Simulation summary

formula  symmetry  functional  orientationally averaged effective hole mass (harmonic average) [mₑ]
In1 Lu1 O6 Zn3  R3m, #160  r2SCAN  1.165